DFT results

[r2SCAN] SrLaAl4 in F-43m: principal EFG component V_zz at the Sr site = 0.00 ×10²¹ V/m², principal EFG component V_zz at the La site = 0.00 ×10²¹ V/m², principal EFG component V_zz at the Al site = 1.20 ×10²¹ V/m², electric field gradient asymmetry η at the aluminum nucleus = 0.00, modulus of the aluminum nuclear quadrupole coupling e²Qq/h = 4.25 MHz, highest-frequency Al NQR line = 1.28 MHz
[r2SCAN+rVV10] Tl4SeIF in P21/m: principal EFG component V_zz at the F site = -1.78 ×10²¹ V/m², electric field gradient asymmetry η at the fluorine nucleus = 0.75
[r2SCAN+rVV10] RbDyZnTe3 in Cmcm: principal EFG component V_zz at the Rb site = 0.43 ×10²¹ V/m², electric field gradient asymmetry η at the rubidium nucleus = 0.56, modulus of the rubidium nuclear quadrupole coupling e²Qq/h = 1.40 MHz, highest-frequency Rb NQR line = 0.736 MHz, principal EFG component V_zz at the Zn site = -2.69 ×10²¹ V/m², electric field gradient asymmetry η at the zinc nucleus = 0.60
[r2SCAN+rVV10] Hg2ReO5(OH) in Cm: principal EFG component V_zz at the Re site = 22.7 ×10²¹ V/m², electric field gradient asymmetry η at the rhenium nucleus = 0.23, modulus of the rhenium nuclear quadrupole coupling e²Qq/h = 1063 MHz, highest-frequency Re NQR line = 315 MHz, principal EFG component V_zz at the H site = 2.35 ×10²¹ V/m², electric field gradient asymmetry η at the hydrogen nucleus = 0.14
[r2SCAN] Pd3Au2Zn in Cmmm: principal EFG component V_zz at the Zn site = 2.52 ×10²¹ V/m², electric field gradient asymmetry η at the zinc nucleus = 0.33, modulus of the zinc nuclear quadrupole coupling e²Qq/h = 7.44 MHz, highest-frequency Zn NQR line = 2.19 MHz
[r2SCAN] Zr2TaZn in Pmmm: principal EFG component V_zz at the Zr site = 1.82 ×10²¹ V/m², electric field gradient asymmetry η at the zirconium nucleus = 1, modulus of the zirconium nuclear quadrupole coupling e²Qq/h = 7.75 MHz, highest-frequency Zr NQR line = 2.05 MHz, principal EFG component V_zz at the Ta site = -17.6 ×10²¹ V/m², electric field gradient asymmetry η at the tantalum nucleus = 0.83
[r2SCAN] Nb2RhTe4 in C2/m: principal EFG component V_zz at the Rh site = 5.48 ×10²¹ V/m², electric field gradient asymmetry η at the rhodium nucleus = 0.56, principal EFG component V_zz at the Nb site = -4.17 ×10²¹ V/m², electric field gradient asymmetry η at the niobium nucleus = 0.03, modulus of the niobium nuclear quadrupole coupling e²Qq/h = 32.3 MHz, highest-frequency Nb NQR line = 5.38 MHz
[r2SCAN] ScZr6Fe2 in C2/m: principal EFG component V_zz at the Sc site = 2.15 ×10²¹ V/m², electric field gradient asymmetry η at the scandium nucleus = 0.37, modulus of the scandium nuclear quadrupole coupling e²Qq/h = 11.4 MHz, highest-frequency Sc NQR line = 2.42 MHz, principal EFG component V_zz at the Fe site = 1.20 ×10²¹ V/m², electric field gradient asymmetry η at the iron nucleus = 0.87
[r2SCAN] YNiRuGa2 in I-4m2: principal EFG component V_zz at the Y site = -6.78 ×10²¹ V/m², electric field gradient asymmetry η at the yttrium nucleus = 0.00, principal EFG component V_zz at the Ni site = 0.50 ×10²¹ V/m², electric field gradient asymmetry η at the nickel nucleus = 0.00, modulus of the nickel nuclear quadrupole coupling e²Qq/h = 1.95 MHz, highest-frequency Ni NQR line = 0.976 MHz
[r2SCAN] BiCd4O(BO3)3 in Cm: principal EFG component V_zz at the Bi site = -17.0 ×10²¹ V/m², electric field gradient asymmetry η at the bismuth nucleus = 0.94, modulus of the bismuth nuclear quadrupole coupling e²Qq/h = 173 MHz, highest-frequency Bi NQR line = 26.6 MHz
[r2SCAN] La3FeC4 in C2/m: principal EFG component V_zz at the Fe site = -14.1 ×10²¹ V/m², electric field gradient asymmetry η at the iron nucleus = 0.24
[r2SCAN] InTaF6 in P1: principal EFG component V_zz at the In site = 2.27 ×10²¹ V/m², electric field gradient asymmetry η at the indium nucleus = 0.20, modulus of the indium nuclear quadrupole coupling e²Qq/h = 42.3 MHz, highest-frequency In NQR line = 7.02 MHz, principal EFG component V_zz at the Ta site = -4.46 ×10²¹ V/m², electric field gradient asymmetry η at the tantalum nucleus = 0.16
[r2SCAN] Tl2Zn(H2P2O7)2·2H2O in P-1: principal EFG component V_zz at the Tl site = -7.23 ×10²¹ V/m², electric field gradient asymmetry η at the thallium nucleus = 0.29, principal EFG component V_zz at the Zn site = 0.54 ×10²¹ V/m², electric field gradient asymmetry η at the zinc nucleus = 0.69, modulus of the zinc nuclear quadrupole coupling e²Qq/h = 1.61 MHz, highest-frequency Zn NQR line = 0.447 MHz
[r2SCAN] Ti2Rh9Pd in P4/mmm: principal EFG component V_zz at the Ti site = -0.61 ×10²¹ V/m², electric field gradient asymmetry η at the titanium nucleus = 0.00, modulus of the titanium nuclear quadrupole coupling e²Qq/h = 3.64 MHz, highest-frequency Ti NQR line = 0.780 MHz, principal EFG component V_zz at the Pd site = -2.52 ×10²¹ V/m², electric field gradient asymmetry η at the palladium nucleus = 0.00
[r2SCAN+rVV10] C2H6Br2SSe in P21/c: principal EFG component V_zz at the Se site = -88.0 ×10²¹ V/m², electric field gradient asymmetry η at the selenium nucleus = 0.15, principal EFG component V_zz at the S site = -17.0 ×10²¹ V/m², electric field gradient asymmetry η at the sulfur nucleus = 0.04, modulus of the sulfur nuclear quadrupole coupling e²Qq/h = 28.5 MHz, highest-frequency S NQR line = 14.3 MHz
[r2SCAN+U] MgV3O8 in P21/c: principal EFG component V_zz at the Mg site = 1.61 ×10²¹ V/m², electric field gradient asymmetry η at the magnesium nucleus = 0.67, modulus of the magnesium nuclear quadrupole coupling e²Qq/h = 7.73 MHz, highest-frequency Mg NQR line = 2.16 MHz
[r2SCAN] CsV3O6(TeO3)2 in P63: principal EFG component V_zz at the Cs site = -0.138 ×10²¹ V/m², electric field gradient asymmetry η at the cesium nucleus = 0.00, modulus of the cesium nuclear quadrupole coupling e²Qq/h = 0.011 MHz, highest-frequency Cs NQR line = 0.002 MHz, principal EFG component V_zz at the V site = -5.53 ×10²¹ V/m², electric field gradient asymmetry η at the vanadium nucleus = 0.57
[r2SCAN+rVV10] CsTl2BrF2 in P21/m: principal EFG component V_zz at the Cs site = -5.81 ×10²¹ V/m², electric field gradient asymmetry η at the cesium nucleus = 0.72, modulus of the cesium nuclear quadrupole coupling e²Qq/h = 0.482 MHz, highest-frequency Cs NQR line = 0.098 MHz, principal EFG component V_zz at the Br site = -4.31 ×10²¹ V/m², electric field gradient asymmetry η at the bromine nucleus = 0.75
[r2SCAN+U+rVV10] CdMnH2Cl8 in C2/m: principal EFG component V_zz at the Cd site = 5.27 ×10²¹ V/m², electric field gradient asymmetry η at the cadmium nucleus = 0.99, principal EFG component V_zz at the Mn site = -3.55 ×10²¹ V/m², electric field gradient asymmetry η at the manganese nucleus = 0.14, modulus of the manganese nuclear quadrupole coupling e²Qq/h = 28.3 MHz, highest-frequency Mn NQR line = 8.46 MHz
[r2SCAN] ReGa3 in P42/mnm: principal EFG component V_zz at the Re site = -13.1 ×10²¹ V/m², electric field gradient asymmetry η at the rhenium nucleus = 0.31, modulus of the rhenium nuclear quadrupole coupling e²Qq/h = 615 MHz, highest-frequency Re NQR line = 181 MHz
[r2SCAN] La3Ag2Al7 in R-3m: principal EFG component V_zz at the Ag site = -4.25 ×10²¹ V/m², electric field gradient asymmetry η at the silver nucleus = 0.00
[r2SCAN] SrRh2Si in Pmmn: principal EFG component V_zz at the Si site = 1.93 ×10²¹ V/m², electric field gradient asymmetry η at the silicon nucleus = 0.73
[r2SCAN] K3AgPb2O6 in C2/m: principal EFG component V_zz at the Ag site = 7.13 ×10²¹ V/m², electric field gradient asymmetry η at the silver nucleus = 0.43, principal EFG component V_zz at the Pb site = 7.30 ×10²¹ V/m², electric field gradient asymmetry η at the lead nucleus = 0.49
[r2SCAN+rVV10] C16H12FeO2Se in P-1: principal EFG component V_zz at the Fe site = 8.76 ×10²¹ V/m², electric field gradient asymmetry η at the iron nucleus = 0.42, principal EFG component V_zz at the Se site = -49.3 ×10²¹ V/m², electric field gradient asymmetry η at the selenium nucleus = 0.82
[r2SCAN] Cu3Au-type MnPd3: principal EFG component V_zz at the Mn site = -0.14 ×10²¹ V/m², electric field gradient asymmetry η at the manganese nucleus = 0.00, modulus of the manganese nuclear quadrupole coupling e²Qq/h = 1.09 MHz, highest-frequency Mn NQR line = 0.326 MHz, principal EFG component V_zz at the Pd site = -2.50 ×10²¹ V/m², electric field gradient asymmetry η at the palladium nucleus = 0.25
[r2SCAN] Ta3Cr8In in P3m1: principal EFG component V_zz at the In site = 1.20 ×10²¹ V/m², electric field gradient asymmetry η at the indium nucleus = 0.00, modulus of the indium nuclear quadrupole coupling e²Qq/h = 22.3 MHz, highest-frequency In NQR line = 3.72 MHz
[r2SCAN] ScAl2CON in R-3m: principal EFG component V_zz at the C site = 0.53 ×10²¹ V/m², electric field gradient asymmetry η at the carbon nucleus = 0.00, principal EFG component V_zz at the O site = 1.13 ×10²¹ V/m², electric field gradient asymmetry η at the oxygen nucleus = 0.00, modulus of the oxygen nuclear quadrupole coupling e²Qq/h = 0.699 MHz, highest-frequency O NQR line = 0.210 MHz
[r2SCAN] ZrCo2Ga3 in Cmcm: principal EFG component V_zz at the Zr site = 7.47 ×10²¹ V/m², electric field gradient asymmetry η at the zirconium nucleus = 0.89, modulus of the zirconium nuclear quadrupole coupling e²Qq/h = 31.8 MHz, highest-frequency Zr NQR line = 8.56 MHz, principal EFG component V_zz at the Co site = 0.97 ×10²¹ V/m², electric field gradient asymmetry η at the cobalt nucleus = 0.59
[r2SCAN+rVV10] SiAsSe3 in R-3: principal EFG component V_zz at the As site = -7.48 ×10²¹ V/m², electric field gradient asymmetry η at the arsenic nucleus = 0.00, modulus of the arsenic nuclear quadrupole coupling e²Qq/h = 56.3 MHz, highest-frequency As NQR line = 28.1 MHz, principal EFG component V_zz at the Si site = -3.25 ×10²¹ V/m², electric field gradient asymmetry η at the silicon nucleus = 0.00
[r2SCAN] KPt2Pb2 in C2/m: principal EFG component V_zz at the K site = -2.88 ×10²¹ V/m², electric field gradient asymmetry η at the potassium nucleus = 0.35, modulus of the potassium nuclear quadrupole coupling e²Qq/h = 4.21 MHz, highest-frequency K NQR line = 2.14 MHz, principal EFG component V_zz at the Pb site = 19.6 ×10²¹ V/m², electric field gradient asymmetry η at the lead nucleus = 0.12
[r2SCAN] Ca2CoPt3Si4 in P-4m2: principal EFG component V_zz at the Ca site = 1.11 ×10²¹ V/m², electric field gradient asymmetry η at the calcium nucleus = 0.01, modulus of the calcium nuclear quadrupole coupling e²Qq/h = 1.09 MHz, highest-frequency Ca NQR line = 0.234 MHz, principal EFG component V_zz at the Co site = -3.28 ×10²¹ V/m², electric field gradient asymmetry η at the cobalt nucleus = 0.00
[r2SCAN] ScPd5Zn4 in P4/mmm: principal EFG component V_zz at the Sc site = 1.55 ×10²¹ V/m², electric field gradient asymmetry η at the scandium nucleus = 0.00, modulus of the scandium nuclear quadrupole coupling e²Qq/h = 8.26 MHz, highest-frequency Sc NQR line = 1.77 MHz